Formula & Symmetry & System & Theory & Remark & Result \\
\hline
TaSe₃ & P2₁/m, monoclinic & at a temperature of 300 K & r²SCAN+rVV10 & metallic, and in good metals electrons carry most of the heat; the lattice part leaves out scattering by electrons, so may be too high & κ_L 6.4 W/(m K); isotopically pure lattice thermal conductivity 6.5 W/(m K); polycrystalline lattice thermal conductivity (100 nm grain size) 3.7 W/(m K); phonon thermal diffusivity D_ph 3.6 mm²/s; ρc_v 1.80 MJ/(m³ K); anharmonic linewidth/frequency (heat-capacity-weighted, %) 0.87 \\
Ba2Ge & Pnma & at 600 K & DFT (r2SCAN) & - & phononic part of the thermal conductivity for heat flow along the crystallographic a axis 0.46 W/(m K); κ_ph ∥ b 0.46 W/(m K); phonon thermal conductivity parallel to c 0.48 W/(m K) \\
RbDyZnTe₃ & Cmcm, orthorhombic & at a temperature of 300 K & r²SCAN+rVV10 & - & κ_L 1.1 W/(m K); isotopically pure lattice thermal conductivity 1.2 W/(m K); polycrystalline lattice thermal conductivity (100 nm grain size) 0.93 W/(m K); phonon thermal diffusivity D_ph 0.96 mm²/s; ρc_v 1.20 MJ/(m³ K); anharmonic linewidth/frequency (heat-capacity-weighted, %) 2.3 \\
Fe2V(PO4)3 & C2/c & at 300 K & r²SCAN+U & - & κ_L 2.3 W/(m K); isotopically pure lattice thermal conductivity 2.3 W/(m K); polycrystalline lattice thermal conductivity (100 nm grain size) 2.1 W/(m K); phonon thermal diffusivity D_ph 0.99 mm²/s; ρc_v 2.30 MJ/(m³ K); anharmonic linewidth/frequency (heat-capacity-weighted, %) 3.8 \\